Computed values

With DFT-HSE06, we obtain for ordered YScSe1.5S0.5 [Pm] ((001) plane strained biaxially by -3%) (remark: without LO-TO splitting) a highest zone-center phonon frequency of 339 cm⁻¹.
With DFT-PBEsol, we obtain for GeS2 [I-42d] (-1.2% uniaxial strain along [110]) (remark: without LO-TO splitting) a highest zone-center phonon frequency of 396 cm⁻¹.